formula & symmetry & case & method & remark & result \\
\hline
B-niobium pentoxide & No. 15 & yttrium-on-niobium substitution (YNb), 1 in every 8 substituted & LDA & doubtful: it includes the strain energy of another functional's geometry & ΔE_sub 3.35 eV \\
intermetallic Sc₃Pd₂Ni (10-10) & No. 164 & 11.8 Å thick film & HSE & - & calculated energy band gap 0.00 eV \\
full-Heusler GaCo₂V & - & - & PBEsol+DMFT & - & largest persistent d-electron local moment in the paramagnet 0.557 μ_B; max. instantaneous d moment 1.820 μ_B; ratio of the quasiparticle effective mass to the band mass 1.956 \\
intermetallic Ca₃Au₉Sn₂ & No. 12 & neutral helium interstitial defect (Heᵢ), 28-atom simulation cell & r²SCAN & - & displacement d_max of the most displaced host atom 0.723 angstrom \\
kesterite Cu2ZnGeS4 & I-4 & Pd substituting for Cu (site 1 of 2), 1 in 8 & PBEsol+DMFT & - & largest persistent d-electron local moment in the paramagnet 0.023 μ_B; max. instantaneous d moment 0.456 μ_B \\
CoPtNi3Al5 & P4mm & Hg substituting for Al (site 5 of 5), 1 in 20 & rev-vdW-DF2 & - & DOS within ~0.4 eV of EF 0.472 states/eV per atom \\
ZnCd₅S₃Se₃ & No. 146 & neutral missing selenium atom (VSe) (site 1 of 3), 24-atom cell, chemical potentials of the pure elements & MS1 & doubtful: it includes the strain energy of another functional's geometry & formation energy E_f 2.52 eV \\
intermetallic TiNb₂Mo₄Al (10-10) & No. 166 & 5.2 Å thick film & GGA-PBEsol & - & DOS within ~0.2 eV of EF 1.189 states/eV per atom \\